{"compound": "monoclinic Rb2(OH)Br", "space_group": "No. 11", "system": "Cl(O) defect, in the growth that favours it most", "method": "r2SCAN+rVV10 with HSE06 band edges", "formation energy E_f of the defect with charge +1 for a Fermi level at the top of the valence band [eV]": 0.04}
{"compound": "monoclinic Ba2SrWO6", "space_group": "No. 12", "system": "Ba(Sr) defect, in the growth that favours it most", "method": "r2SCAN with HSE06 band edges", "remark": "further charges may be stable", "formation energy E_f of the defect with charge +1 for a Fermi level at the top of the valence band [eV]": -0.53, "formation energy E_f of the defect with charge 0 for a Fermi level at the top of the valence band [eV]": 0.53}